DFT results

crystal & system & functional & remark & bond length N-C [Å] & bond length N-Ti (to the surface) [Å] & height above the adsorbate-free surface's top heavy atom [Å] \\
\hline
clean TiN(100) & N atom (in C2H6N; bonded to 2 C, and to Ti of the surface) of the adsorbed product of the step Hf(NMe2)3* → Hf(NMe2)2* + NMe2* (earlier: Hf(NMe2)4 dissociates at its bond to NMe2), surface coverage 0.86 nm⁻² & r²SCAN+rVV10 & the program warned about the relaxation's electronic state; the product may have lower forms & 1.44 & 1.97 & 2.1 \\